rhombohedral Al2FeMnPt4 (R-3m, no. 166); PET-OMat-S (machine-learned potential) (remark: without LO-TO splitting); highest Γ-point phonon frequency 265 cm^-1